Simulation summary

rev-vdW-DF2//r²SCAN+rVV10 predicts that (1-ethyl-1,4-cyclohexadiene)(ethylbenzene)ruthenium adsorbed on a full inhibitor layer of butanethiol (bound by BuSH → C4H9S* + ½ H2; 5.6 per nm²), less one molecule per cell, on clean TiN(100) (1.78 nm² supercell) (remark: not checked against measurements; the reference layer relaxed to a lower form) has an adsorption energy of the intact molecule, negative when bound of -0.57 eV.

RPBE//r²SCAN+rVV10 gives H2 adsorbed on a full inhibitor layer of aniline (bound by aniline → C6H6N* + ½ H2; 1.9 per nm²) on clean ruthenium (0001) surface (1.57 nm² supercell) (remark: r2SCAN+rVV10 missed its lab check on layers' densities and losses) an adsorption energy of the intact molecule, negative when bound of -0.04 eV.